Computed values

La3SnN (space group Pm-3m) / r2SCAN+rVV10 / formation energy: -1.19 eV/atom
BaOsB (space group Pmmn) / vdW-DF3-opt2 / formation energy: -0.12 eV/atom
Ni2Mn3O8 (space group Pmn21, #31) / r2SCAN+U / formation energy: -1.66 eV/atom
Cu5MgO8 (space group I-4m2) / r2SCAN+U / formation energy: -0.92 eV/atom
strontium zinc oxysulfide (space group P63mc, #186) / r2SCAN meta-GGA / formation energy: -2.05 eV/atom
indium(II) oxide (space group I4/mmm, #139) / r2SCAN+rVV10 / formation energy: -1.57 eV/atom
Nd4ZnTe3 (space group Cmmm, #65) / r2SCAN+rVV10 / formation energy: -1.36 eV/atom
SrDy2O4 (space group Pnma, #62) / r2SCAN0 / formation energy: -3.67 eV/atom
RaSrMgP2 (space group Cmc21, #36) / r2SCAN+rVV10 / formation energy: -1.11 eV/atom
skutterudite Co2Ge3S3 / r2SCAN meta-GGA / formation energy: -0.41 eV/atom
Ca2HfN2 (space group P-3m1, #164) / r2SCAN+rVV10 / formation energy: -1.43 eV/atom
NdBiTe (space group P4/nmm) / r2SCAN meta-GGA / formation energy: -1.29 eV/atom